Simulation summary

PBE+U run on Sr2GdMn3O8 [P4/mmm] finished: formation energy = -2.7 eV/atom
PET-OMAD-S (machine-learned potential) run on Al2Se2Te [R3m] (remark: doubtful: it includes the strain energy of another functional's geometry) finished: formation energy = -0.6 eV/atom